DFT results

With bond-order (force field), we obtain for Cd2SeTe [No. 115] ((001) biaxial strain, ε = -1.6%) a strain energy of 2.424 meV atom⁻¹ and an average in-plane stress (σxx + σyy)/2 (tensile > 0) of -0.839 GPa.
With DFT-PBE, we obtain for CaLaBi2O6 [No. 225] a min. optical phonon freq. at Γ (imag. as negative) of -266.1 cm-1.
With DFT-PBE, we obtain for Pd2NiBi [No. 51] a calculated lowest unoccupied minus highest occupied band energy on the Brillouin-zone sampling grid (can exceed the band gap, 0 if smaller than 0.1 eV) of 0.00 eV.
With DFT-r2SCAN, we obtain for Nb2CuAl [Pmmm] (+1% biaxial strain in the (001) plane) (remark: doubtful) a mean Fermi speed of 3.613 10⁵ m/s.